[r2SCAN] YbOsO3 (Cmcm, no. 63): computed band gap with spin-orbit coupling = 0.00 eV
[r2SCAN+rVV10] Ce3TcI3 (P21/m, no. 11): computed band gap with spin-orbit coupling = 0.00 eV